First-principles data

The Ti-H pair (Ti_Hf–Hᵢ) in monoclinic hafnium(IV) oxide in No. 14 was studied in PBE0, where its binding energy (positive if they attract) (Ti_Hf(0) + H_i(+1) → Ti_Hf–H_i(+1)) equals 0.19 eV, its binding energy (positive if they attract) (Ti_Hf(-1) + H_i(+1) → Ti_Hf–H_i(0)) equals 0.60 eV, its binding energy (positive if they attract) (Ti_Hf(-1) + H_i(-1) → Ti_Hf–H_i(-2)) equals -0.08 eV and its binding energy (positive if they attract) (Ti_Hf(-2) + H_i(-1) → Ti_Hf–H_i(-3)) equals -0.25 eV.